## NbRuIr2 in P4/mmm, neutral Ir vacancy, 32-atom cell, from the pure elements
HSE06 results
remark: doubtful: it includes the strain energy of another functional's geometry
formation enthalpy: 4.17 eV

## ordered In₀.₂₅Ga₀.₇₅Se, neutral missing Se atom (V_Se) (site 2 of 4) in a sheet, relative to the pure elements, supercell of 32 atoms
LDA results
remark: doubtful: it includes the strain energy of another functional's geometry
formation enthalpy: 2.99 eV

## ordered In₀.₂Ga₀.₂Al₀.₆As in Cm, neutral missing As atom (V_As) (site 2 of 5), relative to the pure elements, supercell of 30 atoms
PET-OMat-S (machine-learned potential) results
formation enthalpy: 3.52 eV

## Mg₂Sc₂Cu in I4/mmm, neutral missing Mg atom (V_Mg), relative to the pure elements, supercell of 25 atoms
PBEsol results
formation enthalpy: 1.34 eV